Zr3N4 (R-3m, No. 166), -1.6% biaxial strain parallel to (0001) | PBEsol (remark: without LO-TO splitting) | highest zone-center phonon frequency 706 cm⁻¹
Ti2Ni2Cu2InAl (P-4m2, No. 115) | BEEF-vdW | formation energy -0.35 eV per atom
In4AlGaN6 (Pm, No. 6) | PBEsol (remark: without LO-TO splitting) | highest zone-center phonon frequency 667 cm⁻¹
ordered Hf0.25Zr0.75Ga (Cm, No. 8) | PBEsol | lowest optical phonon at the zone centre (negative if imaginary) 70.43 cm⁻¹
Na4Ni5Pd (Cm, No. 8) | HISS | density of states within about 0.4 eV of the Fermi level 0.259 states/eV per atom | spin polarisation near the Fermi level -7.73 % | largest spin moment on one atom 1.036 μB
SrGe2Cl6 (C2/m, No. 12) | r2SCAN (remark: doubtful: it includes the strain energy of another functional's geometry) | formation energy -1.45 eV per atom
Hg2Zn3SSe4 (R3m), +3.6% biaxial strain in the (11-20) plane | Stillinger-Weber (force field) | energy relative to the unstrained cell 20.13 meV/atom | mean in-plane stress, positive in tension 3.559 GPa
CB4Cl6O (R3m, No. 160), at p = 3 GPa | r2SCAN+D3(BJ) | change in volume -15.22 %